Calculated properties

hexagonal CdN2Si (P-6m2), in the unit cell of HgSiN2 | PBE+D3(BJ) | mean distance to the nearest neighbour 1.978 Å | mean distance from the Cd site to its 3 nearest neighbours 1.978 Å
tetragonal copper(II) oxide (P4_2/mmc) | MS2 | density of states within about 0.2 eV of the Fermi level 0.542 states/eV per atom | mean Fermi velocity 3.052 10⁵ m/s
trigonal ordered Ga0.5Al0.5N (P3m1) | GW (G0W0 from PBE) | theoretical smallest direct gap 4.490 eV
cubic Ga3Li (Pm-3m), -2.4% equibiaxial strain in (111) | r2SCAN meta-GGA | theoretical band gap 0.00 eV
tetragonal O2PbSeZr (P4/mmm) | DFT (PBEsol) | lattice constant a 4.138 Å | lattice constant c 5.426 Å | density 7.317 g/cm³ | mean distance to the nearest neighbour 2.369 Å | shortest distance from Pb to its first shell of neighbours 2.926 Å | longest distance from Pb to its first shell of neighbours 2.926 Å
trigonal Hg6S2Se3Te (P3m1) | Stillinger-Weber (force field) | lowest optical phonon at the zone centre (negative if imaginary) 21.73 cm⁻¹
monoclinic Al4BaGe4Zr (P2/m), -1% equibiaxial strain in (001) | DFT (PBE) | density of states within about 0.2 eV of the Fermi level 0.411 states/eV per atom | mean in-plane stress, positive in tension -0.877 GPa
orthorhombic MnZr (Cmmm), in the unit cell of NbMn | DFT-LDA | magnetic moment 0.00 μB per atom
SnSi5C2 (Cm), -3% biaxial strain in the (001) plane | GFN1-xTB (tight binding) | volume 16.9 Å³ per atom
orthorhombic CdO4SiZn (Imma) | DFT (PBE) (remark: doubtful: it includes the strain energy of another functional's geometry) | formation energy -1.75 eV per atom
Sn6MgZnO8, sheet, +4% biaxial strain in its plane | WC (remark: doubtful) | ionization energy 4.74 eV
rhombohedral Sb3ScSe4Te2 (R3m) | PET-OMat-S+D3(BJ) (machine-learned potential) | bulk modulus 37 GPa